Simulation summary

hexagonal SrCuAs(10-10)/tetragonal PrOI(001) junction by r2SCAN+rVV10 with HSE06 band edges (remark: 4f levels left out) => valence offset (film less substrate) 3.96 eV, conduction offset (film less substrate) 0.167 eV
monoclinic V₂O₅(001)/hexagonal CdS(10-10) junction by r2SCAN+rVV10 with HSE06 band edges => valence offset (film less substrate) -2.12 eV, conduction offset (film less substrate) -1.47 eV
cubic TiN(100) on a tetragonal BiOF(001) substrate by r2SCAN+rVV10 => shortest distance across 2.13 Å, interface dipole -0.288 eV
cubic SrTiO₃(110) on a tetragonal CdZnTe₂(100) [zincblende (110)] substrate by r2SCAN+rVV10 => work of separation 0.410 J/m², shortest distance across 1.93 Å, interface dipole -0.580 eV
TeO2 on SnS2 by HSE06 with r2SCAN's spin-orbit shift => calculated lower sheet's gap 2.46 eV, calculated upper sheet's gap 3.67 eV
GaN with an a-B₀.₇Ba₀.₃O₁.₃₅ overlayer by r2SCAN with hybrid band edges (remark: a learned potential made the glass) => hole barrier 1.64 eV
β-In₀.₅Ga₁.₅O₃/β-Al₀.₂₅Ga₁.₇₅O₃ heterojunction, strained to β-In₀.₂₅Ga₁.₇₅O₃ (010) by a dielectric-dependent hybrid with spin–orbit coupling => electron barrier from the first layer into the second 0.629 eV, calculated first layer's gap 4.45 eV, calculated second layer's gap 5.05 eV
I-42d CuAlS2(101) on Pm-3m BaSnO3(110), fit 2 by r2SCAN+rVV10 with HSE06 band edges => valence offset (film less substrate) 2.49 eV, conduction offset (film less substrate) 3.04 eV